Calculated properties

[rev-vdW-DF2] reaction Mo((CH3)3CN)2Cl2* → Mo(CH3C(CH2)(CH3)N)((CH3)3CN)Cl2* + H* on Mo(110) precovered with 3.4 C2H5 per nm², lateral cell area: 1.75 nm² (remark: this method missed its lab check on clean surfaces' barriers): ETS − E(gas-phase reactant) = -3.30 eV, ΔETS relative to the clean surface (gas-phase reference for both) = 1.53 eV
[rev-vdW-DF2] the reaction SiH4* → SiH3* + H* on Ir(111) precovered with 1.9 acac per nm², 1.61 nm² cell, acac: acetylacetonate (remark: this method missed its lab check on clean surfaces' barriers; the path may rise further; any barrier to entering the layer is left out; only an estimate, as no saddle converged): ETS − E(gas-phase reactant) = 0.03 eV
[r2SCAN+rVV10//rev-vdW-DF2] reaction Ru(MeCp)2* → Ru(cyclo[C(CH2)CHCHCHCH])(MeCp)* + H* on Ru(0001) precovered with 10.1 H per nm², lateral cell area: 1.59 nm² (remark: the same calculation in rev-vdW-DF2 missed its lab check on clean surfaces' barriers; the search may have missed a lower arrangement of the layer; any barrier to entering the layer is left out): ETS − E(gas-phase reactant) = -0.93 eV
[optB88-vdW//rev-vdW-DF2] NiCl2* dissociation to NiCl* and Cl* on the Ni/Si-terminated NiSi(111) surface at a preadsorbed I coverage of 5.2 nm⁻², lateral cell area: 1.16 nm² (remark: the same calculation in rev-vdW-DF2 missed its lab check on clean surfaces' barriers; the barrier may be too high, as the path starts above the reactants' lowest state; the saddle has no imaginary mode on a rigid slab; the layer rearranges into a higher form than its reference, and a lower one may exist; any barrier to entering the layer is left out; the saddle is mainly another motion than the bond's breaking): ETS − E(gas-phase reactant) = -2.30 eV
[RPBE//rev-vdW-DF2] Si2H6(a) → SiH3SiH2(a) + H(a) on Si-terminated t-WSi2(112) predosed to a coverage of 6.4 Br atoms/nm², lateral cell area: 1.24 nm² (remark: the layer has a lower arrangement that the search missed; the saddle has no imaginary mode on a rigid slab; the surface itself rearranges; the saddle is mainly another motion than the bond's breaking): ETS − E(gas-phase reactant) = 2.09 eV, ΔETS relative to the clean surface (gas-phase reference for both) = 1.49 eV
[RPBE//rev-vdW-DF2] step SiH3Cl* → SiH2Cl* + H* on O-precovered CsCl-type RuSi(110) (Ru/Si termination, 13.4 O nm⁻²), lateral cell area: 0.97 nm² (remark: the layer has a lower arrangement that the search missed; the surface itself rearranges; counts from the reactant's rearranged layer; may include a further rebuilding of the surface): ETS − E(gas-phase reactant) = 2.37 eV
[RPBE//rev-vdW-DF2] reaction Ni(PF3)4* → Ni(PF3)3* + PF3* on Al/Ni-terminated NiAl(110) precovered with 2.4 CH3 per nm², lateral cell area: 1.64 nm²: ETS − E(gas-phase reactant) = 1.81 eV, ΔETS relative to the clean surface (gas-phase reference for both) = 0.15 eV
[RPBE//rev-vdW-DF2] the reaction CH4* → CH3* + H* on Si-terminated C54-TiSi2(111) precovered with 10.3 CH3 per nm², 1.36 nm² cell (remark: the layer has a lower arrangement that the search missed; the barrier may be too high, as the path starts above the reactants' lowest state; the surface itself rearranges; counts from the reactant's rearranged layer; the top may be too high, as its layer is in a higher form than the reactant's; may include a further rebuilding of the surface): ETS − E(gas-phase reactant) = 3.96 eV, ΔETS relative to the clean surface (gas-phase reference for both) = 2.19 eV
[optB88-vdW//rev-vdW-DF2] surface reaction (CH3)2NNH2* → CH3N(CH2)NH2* + H* on the (111) face of rhodium at an initial methylcyclopentadienyl (MeCp) coverage of 1.9 nm⁻², lateral cell area: 1.57 nm² (remark: the same calculation in rev-vdW-DF2 missed its lab check on clean surfaces' barriers; any barrier to entering the layer is left out): ETS − E(gas-phase reactant) = -0.54 eV
[RPBE//rev-vdW-DF2] reaction Co(tmeda)Cl2* → Co(tmeda)Cl* + Cl* on Co/Si-terminated CoSi(100) precovered with 5.1 CH3 per nm², 1.56 nm² cell, tmeda: tetramethylethylenediamine (remark: the barrier may be too high, as the path starts above the reactants' lowest state): ETS − E(gas-phase reactant) = 1.54 eV
[rev-vdW-DF2] reaction Al(CH3)3* → Al(CH3)2* + CH3* on Al-terminated γ-TiAl(110) precovered with 6.6 I per nm², lateral cell area: 1.37 nm² (remark: this method missed its lab check on clean surfaces' barriers; the saddle has no imaginary mode on a rigid slab; the surface itself rearranges; the layer rearranges into a higher form than its reference, and a lower one may exist; may include a further rebuilding of the surface; getting through the layer probably has a higher barrier): ETS − E(gas-phase reactant) = 1.17 eV
[optB88-vdW//rev-vdW-DF2] surface step Mo(C6H6)2* → Mo(C6H6)* + C6H6* on Si-terminated tetragonal MoSi2(112) with a preadsorbed Cl coverage of 6.1 nm⁻², lateral cell area: 1.65 nm² (remark: the same calculation in rev-vdW-DF2 missed its lab check on clean surfaces' barriers; the barrier may be too high, as the path starts above the reactants' lowest state; the surface itself rearranges; the layer rearranges into a higher form than its reference, and a lower one may exist; the search may have missed a lower arrangement of the layer; may include a further rebuilding of the surface; only an estimate, as no saddle converged): ETS − E(gas-phase reactant) = 0.99 eV
[rev-vdW-DF2] reaction IrCl(CO)3* → IrCl(CO)2* + CO* on Al/Ir-terminated IrAl(110) precovered with 2.0 CH3CH(CH2)CH3 per nm², lateral cell area: 1.02 nm² (remark: this method missed its lab check on clean surfaces' barriers; further bonds break past the saddle): ETS − E(gas-phase reactant) = -3.15 eV
[rev-vdW-DF2] Al(CH3)2F* → Al(CH3)2* + F* on Pt(111) (remark: this method missed its lab check; the barrier may be far too high, as the path may not begin at the reactant's lowest pose; a reactant or product has no intact minimum): ETS − E(gas-phase reactant) = -0.71 eV
[RPBE//rev-vdW-DF2] I transfer to the surface (SiH2I2* → SiH2I* + I*) on the Si-terminated Mo3Si(110) slab with a preadsorbed O layer of 17.0 atoms nm⁻², lateral cell area: 1.35 nm² (remark: the layer has a lower arrangement that the search missed; the surface itself rearranges; counts from the reactant's rearranged layer; the top may be too high, as its layer is in a higher form than the reactant's; the search may have missed a lower arrangement of the layer; may include a further rebuilding of the surface; any barrier to entering the layer is left out; only an estimate, as no saddle converged): ETS − E(gas-phase reactant) = 1.13 eV
[optB88-vdW//rev-vdW-DF2] reaction Cu(hfac)(cod)* → Cu(CF3C(O)CC(CF3)O)(cod)* + H* on Al-terminated θ-CuAl2(001) precovered with 1.6 hfac per nm², 1.83 nm² cell, cod: 1,5-cyclooctadiene, hfac: hexafluoroacetylacetonate (remark: the same calculation in rev-vdW-DF2 missed its lab check on clean surfaces' barriers; the surface itself rearranges; the layer rearranges into a higher form than its reference, and a lower one may exist): ETS − E(gas-phase reactant) = -0.80 eV
[optB88-vdW//rev-vdW-DF2] reaction SiH4* → SiH3* + H* on Ni-terminated δ-Ni2Si(100) (axes b < a < c) precovered with 1.9 (EtCp) per nm², lateral cell area: 1.57 nm² (remark: the same calculation in rev-vdW-DF2 missed its lab check on clean surfaces' barriers; any barrier to entering the layer is left out; the top lies below the separated reactants or products): ETS − E(gas-phase reactant) = -1.26 eV
[rev-vdW-DF2] dissociation of adsorbed SiH3N(CH3)2 into SiH2N(CH3)2* and H* on Si-terminated CoSi2(111) bearing 0.7 ⁱPr-DAD per nm², 1.49 nm² cell, iPr-dad: 1,4-diisopropyl-1,4-diazabutadiene (remark: this method missed its lab check on clean surfaces' barriers; any barrier to entering the layer is left out; the saddle is mainly another motion than the bond's breaking): ETS − E(gas-phase reactant) = -0.41 eV
[optB88-vdW//rev-vdW-DF2] Cl elimination from adsorbed AlCl3 to adsorbed AlCl2 on Al-terminated RuAl(100) already carrying 5.6 Cl/nm², lateral cell area: 1.07 nm² (remark: the same calculation in rev-vdW-DF2 missed its lab check on clean surfaces' barriers; the saddle has no imaginary mode on a rigid slab; the search may have missed a lower arrangement of the layer; any barrier to entering the layer is left out): ETS − E(gas-phase reactant) = -1.53 eV
[rev-vdW-DF2] the reaction SiH3Cl* → SiH2Cl* + H* on Si-terminated IrSi(011) (axes b < a < c) precovered with 5.1 F per nm², 1.57 nm² cell (remark: this method missed its lab check on clean surfaces' barriers; any barrier to entering the layer is left out): ETS − E(gas-phase reactant) = -0.52 eV
[optB88-vdW//rev-vdW-DF2] decomposition Al(N(CH3)2)3(a) → Al(N(CH3)2)2(a) + N(CH3)2(a) on pre-covered Al/Sc-terminated Al3Sc(111), 5.4 I nm⁻², lateral cell area: 2.03 nm² (remark: the same calculation in rev-vdW-DF2 missed its lab check on clean surfaces' barriers; any barrier to entering the layer is left out): ETS − E(gas-phase reactant) = -0.04 eV
[optB88-vdW//rev-vdW-DF2] the reaction TiCpCl3* → Ti(cyclo[CCHCHCHCH])Cl3* + H* on Al-terminated Al3Ti(110) precovered with 2.9 CH3CH(CH2)CH3 per nm², 1.4 nm² cell (remark: the same calculation in rev-vdW-DF2 missed its lab check on clean surfaces' barriers; the layer rearranges into a higher form than its reference, and a lower one may exist; the search may have missed a lower arrangement of the layer; any barrier to entering the layer is left out): ETS − E(gas-phase reactant) = 0.12 eV
[RPBE//rev-vdW-DF2] the reaction Si2Cl6* → 2 SiCl3* on Si-terminated NbSi2(10-12) precovered with 5.2 I per nm², 1.53 nm² cell (remark: only an estimate, as no saddle converged): ETS − E(gas-phase reactant) = 2.75 eV